Simulation summary

Formula; Functional; Remark; Bond dissociation energy (BDE) at 0 K [eV]
gas-phase dissociation MgPhCl → MgCl + Ph; CCSD(T)//ωB97X-D3(BJ); not checked against measurements; 3.17